Relaxed structures from a DFT study of these cases:
- an O vacancy with added H near the interface of amorphous Al2O3 on SnO(001)
- an O vacancy near the interface of amorphous Al2O3 on SnO(001)

They can include metastable forms and reference structures, such as a clean host or a free molecule. Learned potentials proposed many of the starting structures, and made any amorphous part.

A periodic cell (Al50HO122Sn48, net moment 1 μB), relaxed in r2SCAN+rVV10:
221
Lattice="10.7281 0 0 0 10.7281 0 0 0 28.4067" pbc="T T T"
Sn 7.072 2.065 1.718
Sn 4.501 4.731 1.722
Sn 9.922 4.811 1.701
Sn 7.143 7.461 1.697
Sn 9.699 10.199 1.719
Sn 1.732 2.125 1.765
Sn 1.805 7.535 1.908
Sn 4.285 10.103 1.918
O 8.518 3.446 2.754
O 8.576 6.134 2.834
O 5.649 0.694 2.881
O 0.298 0.822 2.878
O 3.154 3.441 2.931
O 5.835 3.374 2.949
O 3.203 6.138 2.858
O 5.891 6.059 2.858
O 0.54 6.193 2.933
O 5.707 8.739 2.859
O 8.4 8.818 2.912
O 0.346 8.88 2.871
O 2.963 0.763 3
O 8.325 0.781 2.954
O 0.464 3.503 2.973
O 3.028 8.794 3.163
Sn 9.75 2.147 4.043
Sn 7.221 4.755 4.001
Sn 9.79 7.492 4.044
Sn 4.424 2.098 4.101
Sn 1.833 4.788 4.088
Sn 4.513 7.384 4.1
Sn 7.05 10.126 4.064
Sn 1.602 10.208 4.141
Sn 1.807 2.002 6.537
Sn 7.169 1.99 6.53
Sn 4.588 4.665 6.537
Sn 9.951 4.678 6.528
Sn 1.854 7.361 6.535
Sn 7.219 7.353 6.531
Sn 4.434 10.031 6.536
Sn 9.792 10.04 6.532
O 8.585 3.329 7.634
O 0.436 8.701 7.64
O 5.807 8.688 7.643
O 3.079 0.648 7.712
O 5.764 0.639 7.66
O 0.403 0.654 7.655
O 8.443 0.651 7.717
O 0.531 3.336 7.737
O 3.219 3.328 7.65
O 5.902 3.324 7.74
O 0.581 6.018 7.709
O 3.258 6.012 7.663
O 5.942 6.005 7.707
O 8.62 6.015 7.661
O 3.129 8.69 7.747
O 8.49 8.692 7.737
Sn 4.491 1.982 8.838
Sn 9.852 1.985 8.826
Sn 1.906 4.669 8.834
Sn 7.276 4.665 8.831
Sn 4.54 7.348 8.83
Sn 9.9 7.352 8.832
Sn 1.751 10.033 8.83
Sn 7.116 10.032 8.834
Sn 1.92 1.823 11.236
Sn 4.728 4.546 11.242
Sn 10.054 4.456 11.225
Sn 2.01 7.205 11.217
Sn 9.88 9.942 11.242
Sn 7.263 1.869 11.284
Sn 7.261 7.251 11.251
Sn 4.537 9.94 11.277
O 3.35 3.182 12.317
O 8.733 5.866 12.347
O 0.49 0.483 12.403
O 8.7 3.186 12.413
O 0.701 5.853 12.43
O 3.377 5.874 12.393
O 0.52 8.532 12.353
O 5.904 8.613 12.413
O 3.164 0.519 12.498
O 8.523 0.493 12.469
O 5.856 0.554 12.451
O 0.656 3.158 12.469
O 6.017 3.245 12.508
O 6.054 5.929 12.491
O 8.586 8.529 12.547
O 3.214 8.557 12.469
Sn 10.006 7.182 13.326
Sn 2.068 4.471 13.502
Sn 9.966 1.847 13.61
Sn 4.582 1.891 13.626
Sn 7.38 4.545 13.6
Sn 4.627 7.233 13.592
Sn 1.843 9.899 13.571
Sn 7.194 9.933 13.609
O 10.56 4.601 15.604
Al 10.469 6.545 15.853
O 1.594 6.29 16.118
Al 1.431 4.542 16.519
H 3.092 8.762 16.529
O 0.185 8.236 16.693
O 8.988 6.065 16.894
Al 9.568 4.377 17.044
O 2.631 3.53 17.124
Al 1.917 7.704 17.064
O 3.493 0.739 17.243
O 8.905 0.024 17.319
O 0.612 1.577 17.285
O 8.684 2.946 17.543
Al 3.904 9.887 17.61
Al 2.287 1.926 17.65
O 5.856 3.959 17.7
Al 9.87 9.27 17.65
Al 9.752 1.498 17.86
O 0.284 4.693 18.049
O 8.293 8.511 17.96
O 5.633 9.414 17.978
Al 7.346 10.202 18.165
Al 7.037 2.895 18.35
Al 8.332 6.809 18.346
O 4.13 7.03 18.386
O 6.706 1.184 18.699
O 1.634 7.131 18.715
O 6.682 6.562 18.805
Al 5.528 7.885 18.936
O 2.825 9.538 18.981
Al 5.867 4.988 19.081
O 10.658 9.393 19.255
Al 0.455 5.864 19.381
O 9.579 1.219 19.585
O 2.307 1.829 19.565
Al 3.215 6.216 19.63
O 9.412 6.173 19.59
O 7.172 3.991 19.826
Al 1.486 8.557 19.963
O 7.662 10.074 19.963
Al 2.891 0.215 20.088
O 1.918 5.004 20.142
O 4.588 5.223 20.319
Al 6.421 0.728 20.47
Al 9.488 10.046 20.473
O 4.531 0.523 20.683
Al 2.124 3.263 20.661
O 5.67 8.362 20.672
O 0.498 7.234 20.831
O 2.969 7.39 21
Al 9.998 1.985 21.061
O 1.849 9.92 21.178
O 8.907 8.431 21.33
O 6.247 2.249 21.407
Al 9.393 6.643 21.378
O 0.626 2.99 21.491
Al 7.199 8.96 21.544
Al 7.276 3.82 21.616
O 3.595 3.164 21.67
O 10.056 0.363 21.83
O 8.877 3.095 21.846
O 7.846 5.756 21.899
Al 4.446 7.902 21.897
Al 4.629 1.782 21.977
Al 1.456 6.371 22.102
O 6.841 10.637 22.103
Al 4.327 4.825 22.157
O 10.567 5.51 22.344
O 4.969 6.452 22.678
Al 2.076 9.389 22.838
O 2.636 5.243 22.872
Al 10.121 3.846 22.955
O 5.982 4.276 22.977
O 3.845 9.173 22.978
Al 6.699 6.296 23.143
O 6.857 8.188 23.094
O 1.476 7.763 23.275
O 4.352 1.056 23.548
Al 10.492 0.528 23.559
Al 7.361 0.561 23.625
O 10.543 2.256 23.887
O 1.347 10.561 23.872
O 7.261 2.23 24.103
O 8.928 10.639 24.12
O 9.086 4.336 24.339
Al 4.644 9.915 24.396
O 3.972 3.612 24.632
Al 2.645 4.776 24.618
Al 5.827 3.299 24.676
O 7.114 6.566 24.843
O 6.388 10.347 24.82
Al 6.902 8.38 24.912
Al 1.423 7.38 24.998
Al 3.708 1.77 25.113
O 1.044 4.26 25.154
O 5.107 8.34 25.256
Al 8.348 2.926 25.444
O 2.873 6.374 25.425
O 10.632 6.668 25.474
Al 0.476 2.501 25.567
O 2.074 1.793 25.723
Al 10.046 4.977 25.705
O 3.583 10.576 25.654
O 1.421 8.858 25.844
O 10.664 0.545 25.948
O 5.276 1.983 25.887
O 6.947 3.973 25.893
Al 9.072 10.542 25.917
Al 1.665 10.679 25.861
O 8.435 8.806 26.014
Al 4.291 7.164 26.332
Al 6.299 0.693 26.441
O 8.001 1.147 26.394
O 9.834 3.265 26.436
Al 7.03 5.653 26.359
Al 9.551 7.497 26.692
O 8.735 5.912 26.853
O 5.517 6.166 26.993
O 3.407 8.203 27.46
Al 3.863 9.96 27.473
O 5.531 10.419 27.572
Al 1.57 8.641 27.667
O 2.096 10.371 27.705
O 10.632 8.118 27.882

A periodic cell (Al50HO122Sn48, charge +1), relaxed in r2SCAN+rVV10:
221
Lattice="10.7281 0 0 0 10.7281 0 0 0 28.4067" pbc="T T T"
Sn 1.766 2.042 1.726
Sn 7.101 1.985 1.68
Sn 4.535 4.641 1.677
Sn 9.959 4.744 1.653
Sn 7.153 7.394 1.654
Sn 9.71 10.133 1.674
Sn 1.823 7.455 1.862
Sn 4.298 10.017 1.889
O 8.56 3.382 2.71
O 5.67 0.61 2.849
O 0.319 0.751 2.839
O 3.228 6.045 2.813
O 5.915 5.976 2.821
O 8.6 6.07 2.782
O 5.714 8.654 2.843
O 0.35 8.811 2.827
O 8.343 0.72 2.945
O 5.875 3.29 2.925
O 0.504 3.434 2.935
O 3.196 3.355 2.904
O 0.564 6.125 2.915
O 8.405 8.754 2.875
O 2.982 0.68 2.988
O 3.032 8.702 3.15
Sn 7.258 4.681 3.945
Sn 9.782 2.081 3.993
Sn 1.869 4.71 4.038
Sn 9.806 7.423 3.989
Sn 7.066 10.05 4.025
Sn 4.457 2.012 4.061
Sn 4.528 7.289 4.055
Sn 1.611 10.124 4.096
Sn 7.153 1.942 6.514
Sn 1.792 1.95 6.522
Sn 4.571 4.609 6.516
Sn 9.934 4.639 6.505
Sn 1.825 7.315 6.515
Sn 7.19 7.31 6.51
Sn 4.405 9.977 6.522
Sn 9.764 10.001 6.517
O 0.383 0.611 7.639
O 5.744 0.584 7.635
O 3.209 3.272 7.641
O 8.575 3.289 7.614
O 3.235 5.956 7.634
O 8.598 5.975 7.637
O 5.774 8.634 7.632
O 0.402 8.658 7.621
O 3.059 0.593 7.703
O 8.421 0.612 7.716
O 0.52 3.294 7.715
O 5.892 3.269 7.729
O 0.559 5.977 7.7
O 5.92 5.952 7.688
O 3.096 8.634 7.737
O 8.458 8.652 7.721
Sn 4.479 1.925 8.813
Sn 9.839 1.945 8.8
Sn 1.892 4.622 8.803
Sn 7.26 4.619 8.8
Sn 4.512 7.288 8.803
Sn 9.873 7.308 8.803
Sn 1.725 9.981 8.809
Sn 7.089 9.982 8.812
Sn 9.973 4.462 11.242
Sn 1.836 1.812 11.288
Sn 7.17 1.87 11.33
Sn 4.649 4.538 11.271
Sn 1.923 7.219 11.253
Sn 7.161 7.265 11.274
Sn 4.43 9.94 11.348
Sn 9.779 9.958 11.283
O 3.277 3.171 12.331
O 8.645 5.877 12.329
O 0.393 0.492 12.428
O 8.623 3.196 12.419
O 0.616 5.859 12.421
O 3.296 5.871 12.391
O 0.42 8.539 12.357
O 5.804 8.608 12.449
O 8.425 0.503 12.507
O 5.758 0.553 12.484
O 0.578 3.164 12.479
O 5.942 3.245 12.54
O 5.973 5.922 12.487
O 3.114 8.549 12.532
O 8.488 8.54 12.547
O 3.064 0.512 12.565
Sn 9.908 7.184 13.333
Sn 1.985 4.479 13.514
Sn 9.882 1.867 13.643
Sn 7.306 4.558 13.614
Sn 4.539 7.211 13.628
Sn 1.732 9.891 13.627
Sn 7.102 9.931 13.646
Sn 4.495 1.901 13.677
O 10.485 4.593 15.585
Al 10.376 6.539 15.852
O 1.488 6.322 16.064
Al 1.373 4.572 16.497
O 0.037 8.23 16.648
O 8.91 6.049 16.891
Al 1.834 7.847 16.898
O 2.581 3.534 17.049
Al 9.524 4.374 17.048
O 3.392 0.69 17.187
O 8.843 0.046 17.309
O 0.557 1.614 17.264
O 8.639 2.952 17.548
Al 3.721 9.777 17.459
Al 2.247 1.928 17.609
H 3.893 7.353 17.579
Al 9.796 9.287 17.64
O 5.843 4.019 17.724
Al 9.709 1.508 17.857
O 0.255 4.722 18.02
O 8.23 8.524 17.968
O 5.591 9.426 17.959
Al 7.279 10.247 18.157
Al 7.004 2.921 18.363
Al 8.327 6.824 18.353
O 4.28 6.951 18.408
O 1.702 7.133 18.636
O 6.668 1.218 18.712
O 6.702 6.593 18.891
Al 5.646 7.989 18.997
O 2.882 9.53 19.031
Al 5.886 5.018 19.126
O 10.644 9.408 19.214
Al 0.468 5.906 19.336
O 2.316 1.848 19.533
O 9.561 1.224 19.583
Al 3.171 6.213 19.645
O 9.423 6.195 19.575
O 7.17 4.003 19.845
Al 1.505 8.591 19.913
O 7.638 10.095 19.957
Al 2.92 0.236 20.066
O 1.905 5.003 20.107
O 4.573 5.272 20.318
Al 9.488 10.077 20.449
Al 6.41 0.755 20.487
Al 2.121 3.267 20.641
O 4.536 0.556 20.707
O 5.677 8.407 20.714
O 0.526 7.251 20.777
O 2.99 7.413 20.973
Al 9.991 2.006 21.053
O 1.832 9.957 21.159
O 8.917 8.455 21.313
O 6.245 2.277 21.429
Al 9.388 6.662 21.359
O 0.625 3.005 21.477
Al 7.274 3.837 21.638
Al 7.221 8.999 21.568
O 3.591 3.2 21.661
O 10.044 0.384 21.822
O 8.879 3.118 21.848
O 7.843 5.783 21.897
Al 4.435 7.931 21.911
Al 4.621 1.819 21.987
Al 1.439 6.406 22.094
O 6.857 10.671 22.114
Al 4.32 4.859 22.165
O 10.561 5.545 22.331
O 4.971 6.485 22.687
Al 2.058 9.435 22.817
O 2.625 5.282 22.86
Al 10.12 3.875 22.951
O 5.978 4.31 22.983
O 3.827 9.205 22.978
Al 6.705 6.329 23.149
O 6.879 8.219 23.108
O 1.461 7.803 23.252
Al 10.484 0.561 23.543
Al 7.361 0.601 23.636
O 4.345 1.087 23.555
O 10.541 2.287 23.885
O 1.336 10.597 23.87
O 7.256 2.269 24.11
O 8.928 10.678 24.128
O 9.082 4.369 24.335
Al 4.638 9.954 24.387
O 3.965 3.649 24.623
Al 2.634 4.81 24.606
Al 5.822 3.337 24.682
O 6.382 10.385 24.826
O 7.109 6.599 24.853
Al 6.903 8.415 24.921
Al 1.413 7.417 24.975
Al 3.701 1.809 25.113
O 1.036 4.292 25.146
O 5.105 8.377 25.253
Al 8.343 2.963 25.448
O 2.864 6.411 25.405
O 10.626 6.703 25.466
Al 0.469 2.531 25.566
O 2.07 1.827 25.726
Al 10.044 5.01 25.698
O 3.574 10.603 25.65
O 1.403 8.892 25.83
O 5.266 2.022 25.892
O 6.943 4.007 25.902
Al 9.07 10.582 25.922
Al 1.655 10.715 25.852
O 10.661 0.585 25.968
O 8.436 8.844 26.025
Al 4.286 7.189 26.313
Al 6.289 0.73 26.441
O 7.992 1.182 26.402
O 9.83 3.302 26.437
Al 7.026 5.687 26.366
Al 9.552 7.529 26.689
O 8.735 5.946 26.86
O 5.508 6.199 26.999
O 3.396 8.225 27.44
Al 3.857 9.98 27.44
Al 1.569 8.662 27.637
O 5.514 10.465 27.582
O 2.094 10.389 27.705
O 10.639 8.133 27.89

A periodic cell (Al50HO122Sn48, net moment 1 μB), relaxed in r2SCAN+rVV10:
221
Lattice="10.7281 0 0 0 10.7281 0 0 0 28.4067" pbc="T T T"
Sn 7.212 2.049 1.705
Sn 4.637 4.715 1.716
Sn 10.068 4.819 1.693
Sn 7.225 7.453 1.688
Sn 9.799 10.193 1.722
Sn 1.876 2.11 1.777
Sn 1.873 7.535 1.91
Sn 4.358 10.081 1.887
O 8.683 3.447 2.74
O 5.759 0.673 2.847
O 3.309 6.127 2.828
O 8.686 6.135 2.804
O 0.417 0.824 2.874
O 3.318 3.431 2.95
O 6.001 6.04 2.882
O 5.773 8.72 2.867
O 8.462 8.812 2.91
O 0.407 8.885 2.908
O 3.078 0.759 3.047
O 8.441 0.783 2.988
O 6.002 3.352 2.958
O 0.629 3.504 2.979
O 0.64 6.193 2.988
O 3.084 8.771 3.192
Sn 9.887 2.151 4.033
Sn 7.364 4.744 3.984
Sn 9.87 7.487 4.045
Sn 7.132 10.117 4.049
Sn 4.574 2.075 4.094
Sn 1.979 4.788 4.085
Sn 4.598 7.369 4.09
Sn 1.703 10.201 4.154
Sn 7.279 2.031 6.594
Sn 1.917 2.059 6.602
Sn 4.708 4.716 6.595
Sn 10.071 4.733 6.584
Sn 1.95 7.425 6.598
Sn 7.311 7.402 6.59
Sn 4.521 10.082 6.602
Sn 9.88 10.095 6.6
O 0.5 0.717 7.708
O 5.86 0.682 7.719
O 3.343 3.388 7.71
O 8.712 3.376 7.678
O 3.373 6.074 7.702
O 8.734 6.064 7.706
O 5.893 8.736 7.697
O 0.521 8.764 7.705
O 3.179 0.709 7.782
O 8.54 0.699 7.799
O 0.658 3.399 7.805
O 6.029 3.368 7.804
O 6.056 6.048 7.781
O 0.695 6.079 7.776
O 3.214 8.748 7.82
O 8.575 8.736 7.8
Sn 4.605 2.036 8.898
Sn 9.965 2.045 8.886
Sn 2.031 4.735 8.887
Sn 7.4 4.712 8.884
Sn 4.642 7.398 8.892
Sn 10 7.403 8.889
Sn 1.845 10.095 8.898
Sn 7.209 10.074 8.9
Sn 1.98 1.956 11.4
Sn 7.303 1.975 11.444
Sn 10.142 4.592 11.354
Sn 4.821 4.7 11.387
Sn 2.103 7.386 11.391
Sn 7.343 7.386 11.425
Sn 9.937 10.057 11.41
Sn 4.584 10.084 11.512
O 3.424 3.341 12.386
O 0.527 0.627 12.53
O 8.769 3.296 12.48
O 0.81 5.992 12.509
O 3.494 6.05 12.504
O 8.843 5.979 12.465
O 0.601 8.674 12.491
O 8.564 0.605 12.597
O 0.728 3.3 12.601
O 6.095 3.379 12.635
O 6.167 6.046 12.64
O 5.976 8.737 12.58
O 3.203 0.685 12.687
O 5.896 0.688 12.66
O 8.671 8.636 12.674
O 3.284 8.717 12.7
Sn 10.107 7.297 13.49
Sn 2.157 4.632 13.629
Sn 10.022 1.988 13.735
Sn 7.482 4.66 13.724
Sn 4.626 2.069 13.798
Sn 4.71 7.361 13.789
Sn 1.891 10.05 13.788
Sn 7.269 10.051 13.796
H 4.618 10.359 15.474
O 10.699 4.739 15.605
Al 10.654 6.699 16.037
O 1.741 6.392 16.343
Al 1.482 4.64 16.657
O 0.228 8.314 16.772
Al 9.564 4.406 16.932
O 9.032 6.11 16.885
Al 4.137 10.047 16.983
O 0.56 1.557 17.172
O 2.618 3.508 17.186
O 8.863 0.011 17.272
O 8.615 2.974 17.328
Al 2.293 7.794 17.432
O 5.817 3.912 17.609
Al 9.684 1.532 17.742
Al 9.823 9.266 17.651
O 3.364 0.643 17.819
Al 2.144 1.959 17.77
O 8.232 8.49 17.93
O 5.609 9.384 17.901
O 0.206 4.589 18.068
Al 7.311 10.162 18.111
Al 7.024 2.864 18.259
Al 8.219 6.782 18.302
O 3.889 7.001 18.319
O 6.645 1.148 18.592
O 6.516 6.535 18.673
O 2.461 9.215 18.721
O 1.469 6.939 18.811
Al 5.345 7.866 18.824
Al 5.771 4.916 19.01
O 10.462 9.354 19.311
O 9.419 1.464 19.439
Al 0.285 5.744 19.42
Al 2.862 0.077 19.607
O 2.061 1.778 19.61
Al 3.026 6.1 19.631
O 9.248 6.098 19.583
O 7.076 3.936 19.767
Al 1.269 8.477 19.93
O 7.56 10.04 19.927
O 1.738 4.891 20.233
O 4.455 5.135 20.229
Al 6.289 0.678 20.353
O 4.42 0.417 20.504
Al 9.299 9.838 20.536
O 5.498 8.269 20.59
Al 1.944 3.15 20.739
O 0.302 7.193 20.875
Al 9.839 1.958 20.984
O 2.829 7.232 21.021
O 1.839 9.836 21.02
O 6.085 2.173 21.324
O 8.689 8.321 21.349
Al 9.245 6.547 21.38
Al 6.981 8.88 21.5
O 0.459 2.899 21.597
Al 7.128 3.731 21.56
O 9.884 0.309 21.719
O 3.466 3.062 21.655
Al 4.459 1.625 21.85
O 8.717 3.017 21.842
O 7.697 5.667 21.87
Al 4.304 7.79 21.85
O 6.666 10.564 22.045
Al 4.185 4.717 22.115
Al 1.334 6.289 22.07
O 10.427 5.424 22.335
O 4.831 6.34 22.63
Al 1.974 9.337 22.697
Al 9.983 3.753 22.93
O 5.853 4.184 22.939
O 2.498 5.142 22.863
O 3.731 9.075 22.919
O 6.651 8.104 23.05
Al 6.55 6.195 23.105
O 1.375 7.708 23.23
Al 10.354 0.455 23.444
O 4.22 0.947 23.462
Al 7.237 0.479 23.552
O 1.195 10.469 23.771
O 10.335 2.15 23.911
O 8.811 10.541 24.045
O 7.143 2.138 24.058
O 8.969 4.266 24.327
Al 4.529 9.83 24.308
Al 5.708 3.209 24.614
O 3.848 3.524 24.597
Al 2.516 4.684 24.594
O 6.997 6.487 24.797
O 6.274 10.258 24.762
Al 1.316 7.313 24.937
Al 6.775 8.296 24.865
Al 3.582 1.685 25.019
O 0.924 4.154 25.152
O 4.986 8.269 25.233
Al 8.24 2.845 25.386
O 2.754 6.29 25.396
O 10.537 6.583 25.453
O 1.948 1.691 25.64
Al 0.336 2.392 25.553
O 3.457 10.476 25.569
Al 9.946 4.888 25.684
O 5.148 1.88 25.81
O 6.822 3.883 25.846
O 1.291 8.782 25.807
Al 8.958 10.456 25.843
Al 1.537 10.593 25.779
O 10.549 0.445 25.954
O 8.333 8.72 25.972
O 7.884 1.049 26.343
Al 6.923 5.565 26.308
Al 4.178 7.073 26.287
Al 6.183 0.602 26.36
O 9.706 3.181 26.427
Al 9.456 7.416 26.662
O 8.622 5.838 26.83
O 5.417 6.094 26.963
Al 3.752 9.873 27.339
O 3.295 8.12 27.419
O 5.402 10.362 27.523
Al 1.463 8.577 27.613
O 2.014 10.297 27.659
O 10.544 8.016 27.877

A periodic cell (Al50HO122Sn48, net moment 1 μB), relaxed in r2SCAN+rVV10:
221
Lattice="10.7281 0 0 0 10.7281 0 0 0 28.4067" pbc="T T T"
Sn 7.099 2.043 1.728
Sn 4.528 4.702 1.733
Sn 9.946 4.811 1.715
Sn 7.145 7.436 1.708
Sn 9.702 10.198 1.736
Sn 1.756 2.119 1.784
Sn 1.794 7.532 1.909
Sn 4.281 10.077 1.911
O 8.554 3.436 2.755
O 3.211 6.124 2.835
O 8.588 6.125 2.845
O 5.66 0.659 2.873
O 0.312 0.827 2.889
O 5.904 6.024 2.88
O 5.695 8.706 2.862
O 8.389 8.806 2.914
O 0.337 8.885 2.889
O 2.977 0.747 3.014
O 8.339 0.771 2.99
O 5.872 3.339 2.969
O 3.191 3.425 2.955
O 0.5 3.509 2.986
O 0.547 6.198 2.964
O 3.017 8.775 3.173
Sn 7.246 4.732 4.015
Sn 4.451 2.067 4.113
Sn 9.773 2.147 4.058
Sn 1.862 4.789 4.098
Sn 4.51 7.359 4.101
Sn 9.791 7.49 4.059
Sn 7.046 10.104 4.071
Sn 1.611 10.2 4.154
Sn 1.833 2.005 6.57
Sn 7.195 1.967 6.564
Sn 4.628 4.635 6.571
Sn 9.991 4.688 6.561
Sn 7.246 7.331 6.565
Sn 1.883 7.365 6.57
Sn 4.45 9.999 6.57
Sn 9.808 10.05 6.566
O 8.622 3.326 7.645
O 3.095 0.633 7.731
O 5.781 0.599 7.687
O 0.418 0.675 7.687
O 3.257 3.312 7.695
O 3.298 5.997 7.675
O 5.983 5.963 7.743
O 8.661 6.013 7.705
O 5.826 8.65 7.677
O 0.456 8.723 7.669
O 8.46 0.648 7.774
O 5.939 3.283 7.789
O 0.569 3.356 7.776
O 0.621 6.037 7.754
O 3.149 8.673 7.807
O 8.509 8.687 7.763
Sn 4.518 1.95 8.872
Sn 9.877 1.998 8.86
Sn 7.318 4.642 8.867
Sn 1.948 4.675 8.869
Sn 4.573 7.315 8.867
Sn 9.932 7.362 8.868
Sn 1.769 10.038 8.864
Sn 7.134 10.009 8.87
Sn 1.942 1.85 11.265
Sn 7.29 1.845 11.34
Sn 4.795 4.506 11.303
Sn 10.109 4.492 11.286
Sn 2.07 7.215 11.27
Sn 7.335 7.214 11.318
Sn 4.568 9.888 11.312
Sn 9.903 9.957 11.29
O 0.501 0.535 12.433
O 3.396 3.161 12.379
O 8.737 3.193 12.428
O 3.459 5.859 12.415
O 0.565 8.584 12.387
O 3.179 0.505 12.477
O 5.864 0.492 12.49
O 8.535 0.498 12.546
O 0.701 3.208 12.531
O 0.789 5.904 12.498
O 6.138 5.861 12.548
O 8.821 5.875 12.454
O 5.953 8.552 12.456
O 6.055 3.175 12.613
O 3.26 8.54 12.563
O 8.636 8.534 12.602
Sn 10.087 7.219 13.412
Sn 2.13 4.491 13.56
Sn 4.688 7.193 13.646
Sn 1.869 9.927 13.601
Sn 4.596 1.831 13.652
Sn 9.999 1.873 13.651
Sn 7.445 4.509 13.669
Sn 7.221 9.901 13.659
O 10.681 4.699 15.614
Al 10.636 6.66 15.961
O 1.748 6.354 16.258
H 3.23 8.852 16.389
Al 1.505 4.609 16.58
O 0.313 8.28 16.783
O 9.054 6.104 16.89
Al 9.602 4.401 16.983
O 2.667 3.564 17.22
O 8.913 0.014 17.303
O 0.601 1.599 17.277
Al 2.217 7.708 17.311
O 8.684 2.968 17.47
O 5.838 3.921 17.631
Al 9.88 9.256 17.649
Al 3.882 9.876 17.558
Al 9.729 1.509 17.839
Al 2.19 2.033 17.82
O 3.427 0.758 17.868
O 8.272 8.503 17.925
O 5.587 9.391 17.937
O 0.268 4.642 18.076
Al 7.339 10.179 18.123
Al 7.04 2.881 18.284
Al 8.269 6.795 18.306
O 3.928 7.069 18.281
O 6.689 1.168 18.621
O 6.571 6.537 18.675
O 1.533 7.02 18.799
O 2.661 9.327 18.788
Al 5.416 7.848 18.862
Al 5.815 4.932 19.023
O 10.576 9.385 19.286
Al 0.346 5.806 19.417
O 9.515 1.262 19.56
Al 3.09 6.176 19.626
O 9.311 6.153 19.588
O 2.099 1.876 19.672
Al 2.861 0.221 19.794
O 7.121 3.97 19.78
O 7.593 10.062 19.927
Al 1.376 8.518 19.961
O 1.805 4.981 20.238
O 4.509 5.218 20.23
Al 6.346 0.72 20.394
Al 9.398 10.011 20.482
O 4.462 0.495 20.571
O 5.58 8.313 20.6
Al 2.006 3.261 20.786
O 0.383 7.239 20.865
O 2.898 7.356 20.985
O 1.875 9.918 21.049
Al 9.922 1.971 21.062
O 6.152 2.231 21.343
O 8.798 8.416 21.323
Al 9.306 6.635 21.38
Al 7.091 8.942 21.501
O 0.514 2.987 21.609
Al 7.191 3.792 21.578
O 3.541 3.147 21.669
O 9.984 0.342 21.81
O 8.782 3.073 21.832
Al 4.537 1.719 21.906
O 7.756 5.739 21.865
Al 4.374 7.877 21.863
Al 4.253 4.798 22.136
Al 1.372 6.348 22.09
O 6.742 10.623 22.053
O 10.473 5.498 22.346
O 4.888 6.419 22.632
Al 2.027 9.405 22.735
Al 10.031 3.824 22.946
O 5.91 4.255 22.942
O 2.557 5.215 22.859
O 3.788 9.158 22.928
O 6.733 8.168 23.049
Al 6.613 6.267 23.109
O 1.431 7.771 23.235
O 4.271 1.027 23.497
Al 7.279 0.533 23.58
Al 10.408 0.493 23.55
O 1.28 10.542 23.804
O 10.384 2.216 23.912
O 7.183 2.2 24.064
O 8.837 10.586 24.078
O 9.002 4.328 24.325
Al 4.566 9.89 24.354
Al 5.754 3.27 24.639
O 3.897 3.591 24.604
Al 2.567 4.753 24.601
O 7.04 6.547 24.803
O 6.309 10.32 24.78
Al 6.818 8.357 24.875
Al 1.355 7.376 24.952
Al 3.629 1.746 25.063
O 0.963 4.227 25.123
O 5.025 8.318 25.225
Al 8.284 2.9 25.4
O 2.794 6.355 25.399
O 10.569 6.65 25.443
Al 0.39 2.475 25.55
O 3.509 10.553 25.613
O 1.992 1.765 25.674
Al 9.973 4.959 25.685
O 5.198 1.953 25.841
O 1.348 8.842 25.817
Al 1.596 10.652 25.818
O 10.588 0.495 25.9
O 6.873 3.945 25.856
Al 8.987 10.506 25.876
O 8.355 8.775 25.986
Al 6.96 5.627 26.319
Al 4.215 7.141 26.303
Al 6.224 0.669 26.396
O 7.927 1.117 26.355
O 9.757 3.248 26.423
Al 9.484 7.475 26.664
O 8.664 5.893 26.821
O 5.448 6.145 26.956
O 3.335 8.184 27.433
Al 3.793 9.94 27.43
O 5.457 10.404 27.537
Al 1.499 8.627 27.638
O 2.033 10.356 27.673
O 10.566 8.095 27.858
